Computed values

| formula | case | method | remark | log10 of the net rate per site in s⁻¹ at 150 °C, ignoring competing reactions | log10 of the net rate per site in s⁻¹ at 250 °C, ignoring competing reactions | log10 of the net rate per site in s⁻¹ at 350 °C, ignoring competing reactions |
|---|---|---|---|---|---|---|
| methylated amorphous SiO2 (a model of SiOCH), with 2.8 Si-CH3 and 1.4 OH per nm² | reaction Ru(tmm)(CO)3 → Ru(tmm)(CO)2* + CO (Ru(tmm)(CO)3 = tricarbonyl(trimethylenemethane)ruthenium) at a full inhibitor layer of butanoic acid (bound by nPrCOOH + OH* → C4H7O2* + H2O; 0.7 per nm²), 1.45 nm² cell, gas at 10 Pa | transition-state theory on ωB97M-V//r2SCAN+rVV10 | not checked against measurements; an unconfirmed saddle; one patch of a glass that a learned potential made; the slab may have a lower form; with estimated vibrations | -13.0 | -10.6 | -9.0 |